Computed values

- a-InGaZnO₄, O atom (of a hydroxyl; neighbours Ga at 1.88 Å (which has 4 O), Zn at 2.10 Å (5 O), Zn at 2.23 Å (5 O); H at 0.973 Å; 0.97 Å from the defect) at interstitial H (charge +1; as a hydroxyl; nearest metals Ga at 2.4 Å, Zn at 2.5 Å, Zn at 2.7 Å, Zn at 2.8 Å and Ga at 2.9 Å): HSE06 on r²SCAN geometries (remark: such values missed their lab check; a learned potential made the glass; includes a lasting rearrangement of the glass) ¹⁷O NMR quadrupolar coupling parameter C_Q -6.13 MHz, η (EFG) 0.85
- amorphous SiO2 with 4.1 OH per nm², MoO2Cl2 adsorbed on a full inhibitor layer of benzotriazole (bound by benzotriazole + OH* → C6H4N3* + H2O; 2.1 per nm²), 1.45 nm² cell, gas at 10 Pa: transition-state theory on HSE06-D3(BJ)//r²SCAN+rVV10 (remark: not checked against measurements; one patch of a glass that a learned potential made; the slab has a lower form; with estimated vibrations) log10(equilibrium coverage) of the molecularly adsorbed species at 400 °C, as a fraction of sites and with reactions neglected -4.1